An O atom (neighbours In at 2.17 Å (which has 5 O), In at 2.18 Å (7 O), In at 2.23 Å (5 O), In at 2.32 Å (6 O); 2.79 Å from the defect) at an O vacancy holding one H (charge +1; as H on metal; the missing O was bonded to 3 In; nearest metals In at 2.1 Å, In at 2.2 Å, In at 2.3 Å, In at 3.5 Å and In at 3.8 Å) in amorphous mixed oxide of indium, gallium and zinc in the atomic proportions 10:1:1 was studied in HSE06 ΔSCF on r2SCAN geometries (remark: not checked against measurements; a learned potential made the glass; without the cell's charged background, about 0.2 eV higher per unit of positive charge), where its EB(O 1s) − ⟨EB(O 1s, defect-free film)⟩ equals 0.16 eV.
Within rev-vdW-DF2, CHCHCHC adsorbed on Al-terminated θ-CuAl2(001) (remark: this method missed its lab check) is found to have a formation energy relative to CH4(g) and H2(g) of 4.71 eV.